Computed values

Compound & Case & Method & Remark & Result \\
\hline
amorphous SiO2 with 4.1 OH per nm² & N atom (bonded to 2 C and Al, and to Si of the surface) of intact adsorbed Al(NMe2)3, coverage 0.69 per nm² & HSE06 ΔSCF on r2SCAN+rVV10 geometries & its lab check passed, but had no case like this; one small patch, and a learned potential made the glass; the surface is metastable, as it has a lower form; at best metastable, as a reacted form is lower & BE(N 1s) relative to E$_{vac}$ of the surface prior to adsorption (single-line experimental calibration) 404.38 eV \\
bare β-Si3N4(0001) & surface N atom (bonded to 2 Si, and to In of the adsorbate; 0.2 Å below the adsorbate-free surface's top heavy atom) beside intact adsorbed InMe3, coverage 0.67 per nm² & r2SCAN ΔSCF on r2SCAN+rVV10 geometries & its lab check passed, but had no case like this; the surface is metastable, as it has a lower form; partly dissociated, with a bond stretched by over 18%; at best metastable, as a reacted form is lower & BE(N 1s) relative to E$_{vac}$ of the surface prior to adsorption (single-line experimental calibration) 402.80 eV; N 1s chemical shift referenced to the substrate's own N 1s line 0.16 eV; initial-state N 1s chemical shift referenced to the substrate signal 0.50 eV; ΔBE_final(N 1s) vs. substrate peak -0.34 eV \\